DFT results

[transition-state theory on r²SCAN+rVV10] bare Mo(110) slab, reaction [C5H7O2]* + Mo(C6H6)2 → [C5H7O2]Mo(C6H6)* + C6H6 at a full inhibitor layer of acetylacetone (enol) (bound by Hacac → C5H7O2* + ½ H2; 3.3 per nm²), at a gas pressure of 10 Pa, in a 1.54 nm² simulation cell (remark: not checked against measurements; from a constrained structure, not a true saddle; the true top may be higher; with estimated vibrations): Arrhenius parameter Ea for the rate constant from the adsorbed state at 250 °C = 1.37 eV, log10 of the forward prefactor in s⁻¹ at 250 °C, with the adsorbed state as the initial state = 11.8, lg(k/s⁻¹) for the reaction starting from the adsorbed state, 250 °C = -1.5
[optB88-vdW//rev-vdW-DF2] CH₃C(CH₃)N(a) → CH₃C(CH₂)N(a) + H(a) on the Si-terminated (101̄2) face of TaSi₂ (remark: not checked against measurements; the surface itself rearranges): ΔrE for separately adsorbed species = -0.02 eV
[CCSD(T)//PBE0-D3(BJ)] the gas-phase reaction TaBr5 + H2O → TaBr4(OH) + HBr (remark: not checked against measurements; the barrier from the reactants' complex may be much higher): enthalpy of activation, ΔH‡, at T = 298 K for a single step, with separated reactants as the zero of enthalpy = 10.8 kJ/mol
[r²SCAN+rVV10] otherwise H-covered Si(001)-2×1, band of the antisymmetric Si-H stretch of SiH3 bonded to Ge (2 modes per cell) at the reacting site after the step SiH3CH3(g) → SiH3* + CH3* (at the two atoms of one dimer (bare Ge and bare Ge)), 2.4 nm² cell (remark: the product may have lower forms): mean bond distance of the stretching bonds = 1.485 Å, Cartesian interatomic force constant along the bond = 16.7 eV/Å²